compound  symmetry  functional  remark  ΔE_mix vs. C2/m W2O3I4 and C2/m W2O3Br4 [meV/atom]
W4O6I5Br3  P1  rev-vdW-DF2  -  -3.226
W2O3IBr3  Cm  HSE06  doubtful: it includes the strain energy of another functional's geometry  -11.00